AM05 gives monoclinic Mg₂PtAg₂Pd in Pm (remark: doubtful: it includes the strain energy of another functional's geometry) an enthalpy of mixing ΔH_mix from the Cmmm end members Mg₂PtPd₃ and Mg₂PtAg₃ of -18.47 meV/atom.